Simulation summary

Compound, Space group, Case, Method, Separation of the tin–oxygen neighbours most extended by the load when sheared to 17.5% strain [angstrom], Separation of the tin–oxygen neighbours most extended by the load when sheared to 21% strain [angstrom], Separation of the tin–oxygen neighbours most extended by the load when sheared to 24.5% strain [angstrom], Separation of the tin–oxygen neighbours most extended by the load when sheared to 28% strain [angstrom], Separation of the tin–oxygen neighbours most extended by the load when sheared to 31.5% strain [angstrom], Separation of the tin–oxygen neighbours most extended by the load when sheared to 35% strain [angstrom]
SnO2, P42/mnm, "rutile-type structure, in shear on (010) along [001], other stresses relaxed", DFT (r2SCAN), 2.096, 2.111, 2.128, 2.149, 2.169, 2.192